Computed values

At the r²SCAN+rVV10 level, Ho2S3 (Immm) shows a V/N of 25.3 Å3/atom.